Q: What does r²SCAN+SOC give for the lutetium bismuth oxide LuBiO4 (space group C2/c) (remark: The undoped crystal's own electrons and holes change the coefficient by 10 μV/K or more up to 10¹⁹ per cm³ at 900 K, and the second set's often at heavier doping and lower temperature too. Those values, of which some even have their sign reversed, hang on the gap, and on giving electrons and holes the same relaxation time. r2SCAN usually makes a gap too narrow. HSE06 gives these bands a gap of 2.07 eV)?
A: The undoped carriers of each sign (600 K) is 7.8e+15 per cm³ and the undoped carriers of each sign (900 K) is 3.9e+17 per cm³.

Q: What does HSE06+SOC give for enargite-type copper selenophosphate?
A: The undoped carriers of each sign (600 K) is 1.8e+15 per cm³ and the undoped carriers of each sign (900 K) is 1.3e+17 per cm³.

Task: estimate the r²SCAN+SOC result for ZnCaSrSbAs (space group Cmc2_1) (remark: The undoped crystal's own electrons and holes change the coefficient by 10 μV/K or more up to 10¹⁸ per cm³ at 900 K, and the second set's often at heavier doping and lower temperature too. Those values hang on the gap, and on giving electrons and holes the same relaxation time. r2SCAN usually makes a gap too narrow. HSE06 gives these bands a gap of 0.83 eV).
Answer: undoped carriers of each sign (300 K) 2.8e+13 per cm³, undoped carriers of each sign (600 K) 4.2e+16 per cm³ and undoped carriers of each sign (900 K) 6.7e+17 per cm³

Q: What does r²SCAN+SOC give for cubic titanium disulphide (space group Fd-3m) (remark: The undoped crystal's own electrons and holes change the coefficient by 10 μV/K or more up to 10¹⁹ per cm³ at 300 K, up to 10²⁰ at 600 K and up to 10²⁰ at 900 K, and the second set's often at heavier doping and lower temperature too. Those values, of which some even have their sign reversed, hang on the gap, and on giving electrons and holes the same relaxation time. r2SCAN usually makes a gap too narrow. HSE06 gives these bands a gap of 0.23 eV)?
A: The undoped carriers of each sign (300 K) is 1.3e+19 per cm³, the undoped carriers of each sign (600 K) is 5e+19 per cm³ and the undoped carriers of each sign (900 K) is 1.2e+20 per cm³.

Q: What does r²SCAN+SOC give for hexagonal diamond elemental silicon (space group P6_3/mmc) (remark: The undoped crystal's own electrons and holes change the coefficient by 10 μV/K or more up to 10¹⁸ per cm³ at 600 K and up to 10¹⁹ at 900 K, and the second set's often at heavier doping and lower temperature too. Those values, of which some even have their sign reversed, hang on the gap, and on giving electrons and holes the same relaxation time. r2SCAN usually makes a gap too narrow. HSE06 gives these bands a gap of 0.95 eV)?
A: The undoped carriers of each sign (300 K) is 1.6e+14 per cm³, the undoped carriers of each sign (600 K) is 1.6e+17 per cm³ and the undoped carriers of each sign (900 K) is 2.2e+18 per cm³.

Q: What does r²SCAN+SOC give for Ba2Sn intermetallic (space group Pnma) (remark: The undoped crystal's own electrons and holes change the coefficient by 10 μV/K or more up to 10¹⁹ per cm³ at 600 K and up to 10²⁰ at 900 K, and the second set's often at heavier doping and lower temperature too. Those values, of which some even have their sign reversed, hang on the gap, and on giving electrons and holes the same relaxation time. r2SCAN usually makes a gap too narrow. HSE06 gives these bands a gap of 0.38 eV)?
A: The undoped carriers of each sign (300 K) is 6.2e+16 per cm³, the undoped carriers of each sign (600 K) is 2.3e+18 per cm³ and the undoped carriers of each sign (900 K) is 1.4e+19 per cm³.

Task: estimate the HSE06+SOC result for In2GeTe4 (space group I-4).
Answer: undoped carriers of each sign (600 K) 1.3e+16 per cm³ and undoped carriers of each sign (900 K) 6.8e+17 per cm³

Task: estimate the HSE06+SOC result for SiAsS (space group P-1).
Answer: undoped carriers of each sign (900 K) 8e+14 per cm³